With r2SCAN meta-GGA, we obtain for Hf_Sc in C15 ScAl2 (Fd-3m) (12.5% Hf) a unit-cell parameter a of 7.538 Å, a ⟨d_NN⟩ (dopant site, 16-fold coordination) of 3.144 Å and a ΔV/V (per-atom volumes) of -0.756 %.
With DFT (PBE), we obtain for WGeSi (Fmm2) a unit-cell parameter a of 4.651 Å, a unit-cell edge length b of 13.96 Å, a cell parameter along the c axis of 8.070 Å, a calculated density of 10.82 g/cm³, a mean NN distance of 2.639 Å and a minimum interatomic distance of 2.614 Å.
With DFT (PBE), we obtain for Br substituting for Cl in α-CsCl (Pm-3m) (1 in 16) a unit-cell parameter a of 4.220 Å, a ⟨d_NN⟩ (dopant site, 8-fold coordination) of 3.701 Å and a ΔV/V (per-atom volumes) of 0.919 %.
With r2SCAN meta-GGA, we obtain for F_O in RhO2 (P4_2/mnm) (6.25% F) a unit-cell parameter a of 4.506 Å, a cell parameter along the c axis of 3.100 Å, a ⟨d_NN⟩ (dopant site, 3-fold coordination) of 2.066 Å and a ΔV/V (per-atom volumes) of 1.057 %.